Task: estimate the DFT-PBEsol result for defect chalcopyrite CdIn2Te4 (space group I-4) (+0.8% uniaxial strain along [001]) (remark: doubtful).
Answer: one-third of the trace of the high-frequency dielectric tensor 10.43 and n_avg (long-wavelength limit, mean over directions) 3.230